## C_O with added H near the a-HfO₂/a-InGa₃Zn₂O₈ interface, z = 0.1 Å into amorphous HfO₂, with z = 0 at interface 1
DFT-HSE06 results
remark: one site in one model; one charge is only metastable; the glass itself may hold the carrier; includes a wider rearrangement of the stack; its depth differs with its charge; this method missed its lab check
thermodynamic transition level ε(+5/+1) relative to the valence band maximum of amorphous InGa₃Zn₂O₈: 3.29 eV
thermodynamic transition level ε(+1/-1) relative to the valence band maximum of amorphous InGa₃Zn₂O₈: 3.75 eV

## oxygen interstitial near the heterointerface of an amorphous Al₂O₃ film on amorphous InGa₃Zn₂O₈, at a depth of 3.6 Å in amorphous Al₂O₃ from interface 1, bonded to 1 Al + 1 O for q = +1 and to 4 Al for q = -2
DFT-r2SCAN results
remark: one site in one model; a metastable level in HSE06; the same calculation in HSE06 missed its lab check
thermodynamic transition level ε(-1/-2) relative to the valence band maximum of amorphous InGa₃Zn₂O₈: 1.43 eV